DFT results

At the DFT-r2SCAN level, missing O atom with 2 H atoms added, near the boundary of amorphous Al2O3 on amorphous In3GaZn2O8 (depth in a-Al2O3 = 0.4 Å, relative to interface 1) (remark: one site in one model; a lower structure may be missing; the passivant doesn't stay bonded at the defect; not checked against measurements) shows a binding energy (positive if bound) relative to 2 free H atoms (Fermi level at the VBM of amorphous In3GaZn2O8) of 7.84 eV, a binding energy (positive if bound) relative to 2 free H atoms (Fermi level at mid-gap of amorphous In3GaZn2O8) of 6.66 eV and a binding energy (positive if bound) relative to 2 free H atoms (Fermi level at the CBM of amorphous In3GaZn2O8) of 5.48 eV.